- Ga4NP2As (Pm), neutral Ga-on-P antisite (site 2 of 2), 32-atom cell, from the pure elements: r2SCAN+D3(BJ)-ATM formation energy 2.55 eV
- Zr2Al2Si2C5 (R-3m), Al_Zr^×, 33-atom supercell, referenced to the pure elements: DFT (LDA) (remark: doubtful: it includes the strain energy of another functional's geometry) formation energy 2.79 eV
- In3Ga2Al2As7 (I-4m2), V_As^× (next to 2 Al and 2 In), 28-atom supercell, referenced to the pure elements: DFT (PBEsol) formation energy 2.76 eV
- Pd4CuAl3 (P4/mmm), Pd_Al^× (14-fold site), 32-atom supercell, referenced to the pure elements: PET-OMat-S (machine-learned potential) formation energy 1.04 eV
- Cs2LiTlCl6 (Fm-3m), V_Cs^×, 30-atom supercell, referenced to the pure elements: rMS-RPBEl (remark: doubtful: it includes the strain energy of another functional's geometry) formation energy 5.50 eV
- PbReF6 (R-3), Re_i^×, 32-atom supercell, referenced to the pure elements: BEEF-vdW (remark: doubtful: it includes the strain energy of another functional's geometry) formation energy 4.40 eV
- InGa5As3Sb3 (Pmm2), V_Sb^× (site 1 of 3), 24-atom supercell, referenced to the pure elements: optB86b-vdW (remark: doubtful: it includes the strain energy of another functional's geometry) formation energy 1.14 eV
- SrPdP (P-6m2), V_Sr^×, 24-atom supercell, referenced to the pure elements: hybrid DFT (HSE06) (remark: doubtful: it includes the strain energy of another functional's geometry) formation energy 4.47 eV